{"compound": "HCOOH adsorbed on amorphous SiO2 with 2.1 OSiMe3 and 2.1 OH per nm²", "system": "coverage 0.69 per nm², reacted: C2H5O2 (with CH3 from the surface, on Si)", "method": "RPBE-D3//r2SCAN+rVV10", "remark": "not checked against measurements; one small patch, and a learned potential made the glass; the surface is metastable, as it has a lower form; other products may be lower", "reactive adsorption energy from the gas (negative if exothermic) [eV]": -0.95}